- MgO (space group Fm-3m), Li on Mg's site next to interstitial H, charge -1, spin 1/2, about C3v symmetry, nucleus: Mg with 1 H at 1.97 Å and 6 O at 2.10 to 2.14 Å, 1.97 Å from the atom with the most spin, mean of 3 alike: hybrid DFT (HSE06) (remark: this charge is never the stable one; the isotropic part lacks core polarization) ²⁵Mg A-tensor eigenvalue closest to zero 1.65 MHz, intermediate-magnitude principal value of the ²⁵Mg hyperfine tensor 3.42 MHz, ²⁵Mg principal hyperfine coupling constant of largest magnitude 3.42 MHz